Simulation summary

Calculations on the (01-15) surface of Sc4BS3 (space group R-3m) with DFT (r2SCAN) yield a surface energy of 0.8 J/m².

With DFT (r2SCAN), we obtain for the (112) face of Ti4ON (space group I4_1md) a surface energy of 2.3 J/m².

With DFT (r2SCAN), we obtain for the (001) surface of LaInO (space group P4/nmm) a surface energy of 0.9 J/m².

Calculations on the (20-1) face of Tl2Te3 (space group C2/c) with DFT (r2SCAN) yield a surface energy of 0.2 J/m².

Calculations on the (001) face of Mo4FeB3 (space group I4/mcm) with DFT (r2SCAN) yield a surface energy of 3.2 J/m².

With DFT (r2SCAN), we obtain for the (110) surface of Na2Se2O7 (space group P-1) a surface energy of 0.2 J/m².

Calculations on the (20-21) face of Fe2P-type Pt2Ge with DFT (r2SCAN) yield a surface energy of 1.2 J/m².

Calculations on the (10-11) face of Fe3Al13 (space group R3c) (non-spin-polarized) with DFT (r2SCAN) yield a surface energy of 1.4 J/m².